compound & space group & method & result \\
\hline
NpRb$_{3}$Ge$_{2}$O$_{8}$ & C2/m & DFT-r2SCAN & nearest neighbours (Ge–O) 1.70 Å; nearest neighbours (Np–O) 2.08 Å; nearest neighbours (Rb–O) 2.73 Å \\
MoAm$_{2}$N$_{4}$ & Fddd & DFT-r2SCAN & electrons per atom (filled shells, Am 6d) 1.4; band centre from the Fermi level (filled shells, Am 6d) -3.57 eV; electrons per atom (filled shells, Am 5f) 6.3; band centre from the Fermi level (filled shells, Am 5f) -0.90 eV; electrons per atom (filled shells, Mo 4d) 3.8; band centre from the Fermi level (filled shells, Mo 4d) -4.58 eV \\